First-principles data

At the BEEF-vdW on rescaled rev-vdW-DF2 geometries level, nitrogen in-diffusion at Mo(110) (most weakly bound N adatom at a coverage of 10.7 atoms/nm² (6 per cell), the rest remaining adsorbed, from its most stable surface site to its most stable subsurface site within 2.15 Å of the surface) (remark: not checked against measurements; the saddle leads to a state with another adatom moved; not the effective barrier, as the route passes a lower minimum that would trap the atom) shows an energy of the saddle point relative to the starting site (without zero-point energy) of 1.50 eV.

According to RPBE on rescaled rev-vdW-DF2 geometries, outward hopping of atomic oxygen at Si-terminated tetragonal MoSi2(112) (least tightly bound of 4 adsorbed O per cell (4.8 per nm²), returning to its most stable surface site from its most stable site up to 2.15 Å below, with the others kept on the surface) (remark: not checked against measurements; a lower route may have been missed; not the effective barrier, as the route passes a lower minimum that would trap the atom) has an energy of the saddle point relative to the starting site (without zero-point energy) of 0.28 eV.

At the BEEF-vdW on rescaled rev-vdW-DF2 geometries level, P in-diffusion at Si-terminated CoSi2(111) (2.0 × 10¹⁴ P atoms/cm², migration from the most favorable site no deeper than 2.58 Å to the most favorable one 2.58–5.16 Å deep) (remark: not checked against measurements; the thin clean slab is slightly more stable with its upper planes slid; metastable, as a structure with a displaced host atom lies over 1 eV lower; a whole plane shifted sideways, so it may depend on the slab's size; a lower minimum on the outer side makes the barrier from there higher; the saddle leads to a state with a displaced host atom; not the effective barrier, as the route passes a lower minimum that would trap the atom) shows an energy of the saddle point relative to the starting site (without zero-point energy) of 0.69 eV.

At the BEEF-vdW on rescaled rev-vdW-DF2 geometries level, N out-diffusion at the Ni/Si-terminated NiSi(010) surface (b < a < c, 1.7×10¹⁴ N atoms/cm², outward from the best site 2.15 to 4.3 Å down to the best site in the top 2.15 Å) (remark: not checked against measurements; run without spin, though it may be magnetic; the saddle leads to a state with a displaced host atom; not the effective barrier, as the route passes a lower minimum that would trap the atom) shows an energy of the saddle point relative to the starting site (without zero-point energy) of 0.30 eV.

According to RPBE on rescaled rev-vdW-DF2 geometries, outward migration of atomic oxygen at the silicon-terminated (10-12) surface of NbSi2 (least tightly bound of 10 adsorbed O per cell (9.8 per nm²), returning to its most stable surface site from its most stable site up to 2.15 Å below, with the others kept on the surface) (remark: not checked against measurements; the layer reconstructs the surface, and other reconstructions may be lower; metastable, as a structure with another adatom moved lies lower; the saddle leads to a state with another adatom moved; not the effective barrier, as the route passes a lower minimum that would trap the atom) has an energy of the saddle point relative to the starting site (without zero-point energy) of 1.77 eV.

According to r2SCAN+rVV10 on rescaled rev-vdW-DF2 geometries, F out-diffusion at the Al/Co-terminated CoAl(110) surface (the most weakly bound atom of an adsorbed layer of 10.3 F atoms/nm² (7 per cell), with the others left on the surface, from its most stable site 2.15 to 4.3 Å deep to that on the surface) (remark: not checked against measurements; the slab may have a lower magnetic state; the saddle leads to a state with another adatom moved; not the effective barrier, as the route passes a lower minimum that would trap the atom) has an energy of the saddle point relative to the starting site (without zero-point energy) of -0.02 eV.

According to RPBE on rescaled rev-vdW-DF2 geometries, O in-diffusion at Al-terminated RuAl(100) (most weakly bound atom of a 5.6 atoms/nm² O adlayer (4 per cell), the rest remaining adsorbed, from its most stable subsurface site within 2.15 Å of the surface to its most stable site at a depth of 2.15–4.3 Å) (remark: not checked against measurements; metastable, as a structure with another adatom moved lies lower; a lower minimum on the outer side makes the barrier from there higher; the saddle leads to a state with another adatom moved; not the effective barrier, as the route passes a lower minimum that would trap the atom) has an energy of the saddle point relative to the starting site (without zero-point energy) of 1.14 eV.

According to RPBE on rescaled rev-vdW-DF2 geometries, inward diffusion of O at the Sc-terminated ScSi(010) surface (axes c < a < b, the most weakly bound atom of an adsorbed layer of 10.3 O atoms/nm² (6 per cell), with the others left on the surface, from its most stable site up to 2.15 Å deep to that 2.15 to 4.3 Å deep) (remark: not checked against measurements; a whole plane shifted sideways, so it may depend on the slab's size; metastable, as a structure with another adatom moved lies lower; the saddle leads to a state with a displaced host atom; not the effective barrier, as the route passes a lower minimum that would trap the atom) has an energy of the saddle point relative to the starting site (without zero-point energy) of 0.69 eV.

According to RPBE on rescaled rev-vdW-DF2 geometries, Si diffusing outward at the Al-terminated γ-phase TiAl(110) surface (indices of the four-atom cell, 1.5 Si atoms/nm², from its most stable site up to 2.15 Å deep to that on the surface) (remark: not checked against measurements; a whole plane shifted sideways, so it may depend on the slab's size; metastable, as a structure with a displaced host atom lies over 1 eV lower; a lower route may have been missed; the saddle leads to a state with a displaced host atom; not the effective barrier, as the route passes a lower minimum that would trap the atom) has an energy of the saddle point relative to the starting site (without zero-point energy) of 0.02 eV.

At the r2SCAN+rVV10 on rescaled rev-vdW-DF2 geometries level, outward diffusion of S at the stepped Rh(211) surface (1.4 S atoms/nm², from its most stable site 2.15 to 4.3 Å deep to that up to 2.15 Å deep) (remark: not checked against measurements; the slab may have a lower magnetic state; metastable, as a structure with a displaced host atom lies lower; the saddle leads to a state with a displaced host atom; not the effective barrier, as the route passes a lower minimum that would trap the atom) shows an energy of the saddle point relative to the starting site (without zero-point energy) of 0.32 eV.

According to rev-vdW-DF2, outward migration of atomic nitrogen at the silicon-terminated (021) surface of ZrSi2 (axes c < a < b, 1.6 N atoms/nm², from its most stable site 2.58 to 5.16 Å deep to that up to 2.58 Å deep) (remark: not checked against measurements; not the effective barrier, as the route passes a lower minimum that would trap the atom) has an energy of the saddle point relative to the starting site (without zero-point energy) of 0.48 eV.

According to BEEF-vdW on rescaled rev-vdW-DF2 geometries, outward migration of atomic chlorine at the aluminum-terminated (110) surface of Al3Ta (1.4 Cl/nm², subsurface (2.15–5 Å) → surface, most stable sites) (remark: not checked against measurements; metastable, as a structure with a displaced host atom lies over 1 eV lower; the saddle leads to a state with a displaced host atom; not the effective barrier, as the route passes a lower minimum that would trap the atom) has an energy of the saddle point relative to the starting site (without zero-point energy) of 0.12 eV.